Simulation summary

When Mg5Hf in #65 is calculated with PET-MAD-S 1.6 (machine-learned potential), the energy of formation is 0.1 eV/atom.
We ran HSE06 on LaCS in #12 and found that its calculated band gap is 2.6 eV.
We ran PBEsol on PtRuW2 in #123 (remark: without LO-TO splitting) and found that its top optical phonon is 215 cm-1.
We ran PBEsol on Al9WTa2 in #69 and found that its elastic Debye temperature is 498.5 K.
We ran HSE06 on Rh6WV in #123 and found that its volume is 14 Å³/atom.
We ran evGW@r²SCAN on HfK2Cl2I4 in #12 (uniaxially strained by -1.2% along [001]) and found that its calculated band gap is 5.0 eV.
When AlMn2B2 MAB phase in #65 (+3% isotropic strain within the (001) plane) is calculated with MACE-MPA-0 (machine-learned potential) (remark: without LO-TO splitting), the top optical phonon is 738 cm-1.
We ran rSCAN on Ga4PAs2Sb in #82 (remark: doubtful: it includes the strain energy of another functional's geometry) and found that its energy of formation is -0.4 eV/atom.
When PbSiO3 in #221 (-1.5% isotropic strain within the (001) plane) is calculated with BLYP, the energy relative to the unstrained cell is 3.055 meV/atom and the mean in-plane stress, positive in tension is -3.046 GPa.
We ran r2SCAN on Mg3SrS4 in #123 and found that its volume is 21 Å³/atom.
When SrLa2TiO6 in R-3 is calculated with HSE06, the calculated band gap is 4.8 eV.
We ran r2SCAN on Al3Zn2Sc in #191 (remark: without LO-TO splitting) and found that its top optical phonon is 454 cm-1.
When Bi2Mn2Eu in #164 is calculated with HSE12s (remark: not the ground state), the net moment is 3.4 μB/atom.
We ran PET-MAD-S 1.6 (machine-learned potential) on V2Zr2CN3 in #6 (remark: without LO-TO splitting) and found that its top optical phonon is 665 cm-1.
We ran r2SCAN on SnAgSb in #216 and found that its energy of formation is 0.1 eV/atom.
We ran PBEsol on cubic ReO3 in Pm-3m (+1% uniaxial strain along [111]) and found that its phonon-limited resistivity at 300 K is 5 μΩ cm. In experiments on unstrained ReO3 (Pm-3m), the resistivity is 10 μΩ cm (300 K).
When PtMn3B2 in Fmm2 is calculated with r2SCAN, the lowest optical phonon at the zone centre (negative if imaginary) is -164.8 cm⁻¹.
We ran PBEsol on RbCsH2S2 in #6 (+0.75% isotropic strain within the (100) plane) (remark: doubtful: the differences between the cells may be largely numerical noise or rounding; without LO-TO splitting) and found that its top optical phonon is 2569 cm-1.
When GaB2P2Sb in #156 is calculated with r2SCAN, the mean electron mass is 0.33 m_e.
When SnMgPb2Se4 in #10 (uniaxially strained by +1.5% along [010]) is calculated with r²SCAN+rVV10+SOC, the energy relative to the unstrained cell is 1.128 meV/atom and the uniaxial stress, positive in tension is 0.921 GPa.
We ran HSE06 on Al3In4P6Sb in #8 (+3% shear deformation between [001] and [010]) and found that its calculated band gap is 1.8 eV.
We ran HSE06 on Ga2Ir6Y3Gd in #160 and found that its density of states within about 0.4 eV of the Fermi level is 0.421 states/eV per atom, its spin polarisation near the Fermi level is 2.27 %, its largest spin moment on one atom is 7.097 μB and its energy of mixing from Y2Ir3Ga and Gd2Ir3Ga in the R-3m structure is 0.734 meV/atom.
We ran MACE-MPA-0 (machine-learned potential) on Al2SSe2 in #109 and found that its elastic constant C44 is 13.91 GPa, its highest zone-centre vibration of the computed cell is 458.1 cm⁻¹, its Poisson's ratio (Hill average) is 0.352, its longitudinal speed of sound in a polycrystal is 3.594 km/s, its transverse speed of sound in a polycrystal is 1.719 km/s and its elastic Debye temperature is 189.9 K.
We ran PBEsol on TiNb5Al2C4 in P3m1 and found that its elastic constant C33 is 332.4 GPa, its elastic constant C44 is 156.1 GPa, its Poisson's ratio (Hill average) is 0.213, its longitudinal speed of sound in a polycrystal is 7.784 km/s, its transverse speed of sound in a polycrystal is 4.700 km/s and its elastic Debye temperature is 655.9 K.